Simulation summary

Task: estimate the detailed balance with unit sticking on optB88-vdW//rev-vdW-DF2 result for O₃/Ir(211) (remark: the same calculation in rev-vdW-DF2 missed its lab check on binding energies; a stray imaginary mode, so a lower structure may lie near; some starts fell apart, so it may be short-lived).
Answer: log10 of the desorption rate constant in s⁻¹ at 200 °C -22.7, log10 of the desorption rate constant in s⁻¹ at 300 °C -16.1 and log10 of the desorption rate constant in s⁻¹ at 400 °C -11.5

Task: estimate the PBEsol (partly with r²SCAN force constants) + T-matrix and Boltzmann transport result for Al_C in diamond (C) (charge -1, no free-carrier scattering, 1e20 defects/cm³, 300 K, relaxation-time approximation) (remark: the same calculation in r2SCAN missed its lab check on dopants that give free carriers).
Answer: phonon frequency at 50% cumulative lattice thermal conductivity 5.8 THz and phonon MFP at 50% thermal conductivity accumulation 1400 nm